Task: estimate the DD-RSH-CAM result for the point defect As_Ga in ordered Ga0.75Al0.25P (P-43m, cubic) (ordered alloy).
Answer: minimum As–P interatomic distance in charge state +2 2.34 Å, off-center distance of the As dopant, charge state +2 0.01 Å, minimum As–P interatomic distance in charge state +1 2.41 Å, off-center distance of the As dopant, charge state +1 0.00 Å, minimum As–P interatomic distance in charge state 0 2.47 Å and off-center distance of the As dopant, charge state 0 0.01 Å